DFT results

## rhombohedral Pt3Rb2O4 (R-3m)
HSE06 results
calculated Eg^dir: 3.04 eV

## hexagonal Al2AsTe (P6_3/mmc)
HSE06 results
calculated Eg^dir: 2.39 eV

## orthorhombic PdLiNaO2 (Imm2)
HSE06 results
calculated Eg^dir: 3.85 eV

## FeTi2MoO7 (P-1)
r2SCAN+U results
calculated Eg^dir: 0.72 eV